- CoHfSi [Pnma], +1.8% shear deformation between [001] and [100]: PBEsol+DMFT calculated band-gap energy 0.00 eV
- PbCa2Cl6 [P-31m], under biaxial strain of -0.75% in the (0001) plane: r2SCAN+D3(BJ) mean atomic volume 28.5 Å^3/atom
- AuK2 [P6/mmm]: DFT (r2SCAN) density 4.583 g/cm3, mean NN distance 3.379 angstrom, unit-cell parameter a 5.565 angstrom, cell length c 3.717 angstrom, mean distance between the gold site and the 14 closest atoms 3.713 angstrom
- Ge2S3Se, two-dimensional (2D) nanosheet, same cell size and shape as Sn2S3Se: DFT (r2SCAN) ionisation energy 6.83 eV
- Cd3SbBr3 [Pm-3m]: DFT (LDA) density of electronic states g(E) within roughly 0.2 eV on either side of the Fermi level 0.179 states/eV per atom
- CaK2Se2 [P-3m1], +0.8% biaxial strain in the (10-10) plane: hybrid DFT (HSE06) calculated band-gap energy 2.89 eV
- Sn2Pb4SeTe5 [P3m1]: MACE-MPA-0 (machine-learned potential) (remark: without LO-TO splitting) highest Γ-point phonon frequency 143 cm^-1
- MgS [P63mc], started as P63mc: hybrid DFT (HSE06) (remark: doubtful: it includes the strain energy of another functional's geometry) formation energy from the elements -1.55 eV per atom [expt.: MgS (Fm-3m): formation enthalpy -346 kJ/mol, or -1.79 eV/atom (298.15 K)]
- MoO2 [Pa-3], same cell size and shape as RuO2: DFT-PBEsol (remark: doubtful) B0 358 GPa
- InVHf2 [P4/mmm]: N12 B0 121 GPa
- CdZnSbN3 [Cm]: B3PW91 calculated band-gap energy 1.28 eV
- full-Heusler Co2FeGe, under biaxial strain of -2% in the (110) plane: DFT-PBEsol calculated band-gap energy 0.00 eV
- MgPb2Se3 [Immm]: EV93 (remark: doubtful) me* 0.24 m₀
- FeYb2H6 [Fm-3m]: PET-OMat-S (machine-learned potential) formation energy from the elements -0.51 eV per atom
- CrZr3Si4C8 [P1]: TM (remark: doubtful: it includes the strain energy of another functional's geometry) formation energy from the elements 0.00 eV per atom
- HfMnCu2S4 [I-42m]: r2SCAN+rVV10 hole effective mass (harmonic mean over directions) 1.480 m₀, max. atomic spin moment ms 4.334 μ_B